Computed values

single titanium adatom at a close-packed step of Ni(100)
functional: transition-state theory on r2SCAN+rVV10 with RPBE's prefactor
remark: this method missed its lab check on barriers
hopping rate per path along the step edge, at its foot, at 25 °C: 1.6e+06 s⁻¹
hopping rate per path along the step edge, at its foot, at 100 °C: 3.1e+07 s⁻¹
hopping rate per path along the step edge, at its foot, at 250 °C: 8.8e+08 s⁻¹
hopping rate per path along the step edge, at its foot, at 400 °C: 5.7e+09 s⁻¹

Si–O bond cleavage in the low-k organosilicate cluster model Si(CH3)(OH)2–OSi(OH)3 by HF2⁻ with NH4⁺ in aqueous solution, 3 more waters included explicitly, 1 mol dm⁻³ etchant with its components already associated, proceeds associatively
functional: PBE0-D3(BJ)/SMD//B3LYP-D4
remark: this method missed its lab check
Gibbs free energy of the reactant complex relative to the separated reactants at 25 °C: -6.5 kJ/mol
Gibbs free energy of the first transition state (Si-F bond formation and 2 H transfers) relative to the separated reactants at 25 °C: 53.5 kJ/mol
G_rel of the 1st intermediate (adduct, T = 25 °C, referenced to separated reactants): 29.9 kJ/mol
ΔG of TS2 vs. separated reactants (H transfer, 25 °C): 45.7 kJ/mol
Gibbs free energy of the second intermediate (adduct) relative to the separated reactants at 25 °C: 38.8 kJ/mol
TS3 free energy referenced to the free reactants (H transfer, 25 °C): 47.6 kJ/mol